Calculated properties

Crystal; Case; Theory; Remark; Result
Zn at the coincidence-site interface formed by Ru(0001) and WC-structure TaN(0001) with Ta termination; 1.01 nm² of interface per solute atom, surface cell ratio 16:13, relative rotation 13.9°, residual TaN strain 2.2% / 2.2%; r²SCAN; "not checked against measurements; an idealized interface, with no sites tried inside the TaN"; segregation energy at the most stable site, relative to a substitutional site in bulk Ru (negative = favorable segregation) -0.56 eV
V at the coincidence interface of Ru(0001) with β-Si3N4(0001); one solute atom per 1.58 nm², matched at 25:3 surface cells, rotated by 30°, Si3N4 strained by 2.6% and 2.6%; r²SCAN; "not checked against measurements; an idealized interface, with no sites tried inside the Si3N4"; segregation energy at the most stable site, relative to a substitutional site in bulk Ru (negative = favorable segregation) -0.62 eV
Cl at the (20-21)[1-210] symmetric tilt grain boundary of hcp Ru; solute swapped for a Ru atom 1.2 Å from the plane of the boundary, one per 0.72 nm² of boundary area; r²SCAN; this method missed its lab check; ΔE_seg (bulk Ru substitutional reference, negative = exothermic segregation) -1.48 eV
Ni segregant at the N-terminated Ru(0001)/TiN(111) coincidence interface; on the most loosely packed Ru site, 1.01 nm²/solute, 16:13 matched surface cells, rotated 13.9°, TiN strained by 0.3%/0.3%; r²SCAN; "not checked against measurements; an idealized interface, with no sites tried inside the TiN"; ΔE_seg (bulk Ru substitutional reference, negative = exothermic segregation) -0.10 eV